Computed values

According to GGA-PBEsol, a perovskite SrTiO3 supercell of 8 formula units with 1 Ti replaced by Mg and another 2 by Nb (stress-free P1 cell, most stable ordering found, pseudocubic frame with a ≤ b ≤ c, single-domain state at 0 K, strain held fixed) (remark: the same calculation in r2SCAN+rVV10 missed its lab check; a very soft mode makes the permittivity uncertain along one axis; functionals disagree over twofold along one direction; the cell is polar, so this may be a frozen ferroelectric's response; its symmetry isn't settled; omits the quantum motion that keeps real SrTiO3 non-polar) has an avg. static dielectric constant κ of 316, an εs along a of 550, a zero-frequency dielectric constant for E ∥ b of 310 and an εc(0) of 90.4.
At the r2SCAN+rVV10 with PBEsol's Born charges and ε∞ level, a rutile cell of 16 TiO2 formula units with 2 Ti replaced with Er and 1 O atom removed (most stable configuration found, fully relaxed cell, P1 symmetry, parent rutile axes a ≤ b, monodomain response at 0 K and fixed strain) (remark: this method missed its lab check; the rutile cell can't hold a distortion that may lower it; the cell is polar, so this may be a frozen ferroelectric's response; undoped rutile TiO2 comes out much too soft) shows an avg. static dielectric constant κ of 91.3, an εs along a of 66.6, a zero-frequency dielectric constant for E ∥ b of 66.7 and an εc(0) of 141.
According to r²SCAN, polar Pca2₁ HfO2 containing Ca on 3.12% of cation sites together with compensating O-site vacancies on 1.56% of O sites ((111) thin film under -1% biaxial strain, one quasirandom Hf31CaO63 supercell) (remark: not checked against measurements) has a tr(ε^S)/3 (static, relative) of 20.9, an out-of-plane static dielectric constant at fixed strain of 22.1, a mean high-frequency relative permittivity of 4.65, a static dielectric tensor component ε11 at fixed strain, with 1 along the long axis a of 18.7, a static relative permittivity εr along the b axis at constant strain of 22.2 and a static k value along the polar c axis at fixed strain of 21.9.
At the LDA level, ZrO2:Ge (Pca2₁, Ge on 9.38% of cation sites) (unstressed, disorder represented by a single Zr29Ge3O64 quasirandom cell) shows a tr(ε^S)/3 (static, relative) of 29.2, a static dielectric tensor component ε11 at fixed strain, with 1 along the long axis a of 20.5, a static relative permittivity εr along the b axis at constant strain of 30.5 and a static k value along the polar c axis at fixed strain of 36.7.
According to GGA-PBEsol, monoclinic (P21/c) HfO2 with Si on 6.25% of the cation sites (clamped to the polar phase's (001) plane at +3% biaxial strain, in its own lowest orientation, one quasi-random Hf30Si2O64 cell) (remark: not checked against measurements) has a tr(ε^S)/3 (static, relative) of 18.2, an εr,⊥ (static, clamped), long axis and twofold axis in the film's plane of 19.9, a mean high-frequency relative permittivity of 4.84, a lowest principal low-frequency permittivity at constant strain, electronic plus ionic of 15.8, a middle principal static relative permittivity at fixed strain of 18.6 and a maximum principal value of the clamped static dielectric tensor (constant strain) of 20.1.
At the HSE06 level, polar orthorhombic (Pca21) ZrO2 with Mg on 3.12% of the cation sites and Mo on 3.12% of the cation sites (stress-free, one quasi-random Zr30MgMoO64 cell) shows a tr(ε^S)/3 (static, relative) of 26.6, a static dielectric tensor component ε11 at fixed strain, with 1 along the long axis a of 21.5, a static relative permittivity εr along the b axis at constant strain of 28.3 and a static k value along the polar c axis at fixed strain of 30.0.
At the GGA-PBEsol level, gallium-doped tetragonal HfO2 (space group P42/nmc) with Ga on 18.8% of its cation sites and compensating vacancies on 4.69% of its O sites (unstressed, disorder represented by a single Hf26Ga6O61 quasirandom cell) (remark: the same calculation in r2SCAN+rVV10 missed its lab check; the tetragonal cell is distorted, and is tetragonal only on average) shows a tr(ε^S)/3 (static, relative) of 24.3, a lowest principal low-frequency permittivity at constant strain, electronic plus ionic of 19.4, a middle principal static relative permittivity at fixed strain of 24.9 and a maximum principal value of the clamped static dielectric tensor (constant strain) of 28.5.
At the GGA-PBEsol level, polar Pca2₁ HfO2 containing Gd on 6.25% of cation sites together with compensating O-site vacancies on 1.56% of O sites ((001) thin film under -1% biaxial strain, one quasirandom Hf30Gd2O63 supercell) (remark: not checked against measurements) shows a tr(ε^S)/3 (static, relative) of 21.7, an out-of-plane static dielectric constant at fixed strain of 22.8, a mean high-frequency relative permittivity of 5.09, a static dielectric tensor component ε11 at fixed strain, with 1 along the long axis a of 19.3, a static relative permittivity εr along the b axis at constant strain of 23.1 and a static k value along the polar c axis at fixed strain of 22.8.
According to GGA-PBEsol, the tetragonal P42/nmc phase of HfO2 with 25% Zr on cation sites, the dopants filling neighbouring cation planes one after another, planes normal to the polar phase's c axis (Hf24Zr8O64 supercell, cell shape and volume relaxed to zero stress) (remark: the same calculation in r2SCAN+rVV10 missed its lab check; functionals disagree widely) has a tr(ε^S)/3 (static, relative) of 73.1, a lowest principal low-frequency permittivity at constant strain, electronic plus ionic of 18.4, a middle principal static relative permittivity at fixed strain of 97.9 and a maximum principal value of the clamped static dielectric tensor (constant strain) of 103.1.
At the LDA level, SrTiO3 (perovskite, 4 f.u. cell, 1 Hf in place of Ti) (P1 phase, (110) film epitaxially constrained to the SrRuO3 lattice, pseudocubic axes a ≤ b, single domain at constant strain and 0 K) (remark: the same calculation in r2SCAN+rVV10 missed its lab check; a very soft mode makes the permittivity uncertain normal to the film; for one orientation of the dopants; the cell is polar, so this may be a frozen ferroelectric's response; omits the quantum motion that keeps real SrTiO3 non-polar) shows an avg. static dielectric constant κ of 202, an out-of-plane ε(0) of 261, an εs along a of 189, a zero-frequency dielectric constant for E ∥ b of 269 and an εc(0) of 147.
At the r²SCAN level, tetragonal Hf0.5Zr0.5O2 (P42/nmc) whose O sites are 4.69% vacant, uncompensated (unstressed, disorder represented by a single Hf16Zr16O61 quasirandom cell) (remark: the same calculation in r2SCAN+rVV10 missed its lab check) shows a tr(ε^S)/3 (static, relative) of 73.3, a lowest principal low-frequency permittivity at constant strain, electronic plus ionic of 18.3, a middle principal static relative permittivity at fixed strain of 85.0 and a maximum principal value of the clamped static dielectric tensor (constant strain) of 116.6.
According to GGA-PBEsol, P21/c Hf0.5Zr0.5O2 with 6.25% of the cations replaced by In and 6.25% by Ta (unstressed, disorder represented by a single Hf14Zr14In2Ta2O64 quasirandom cell) has a tr(ε^S)/3 (static, relative) of 19.9, a lowest principal low-frequency permittivity at constant strain, electronic plus ionic of 16.2, a middle principal static relative permittivity at fixed strain of 20.8 and a maximum principal value of the clamped static dielectric tensor (constant strain) of 22.6.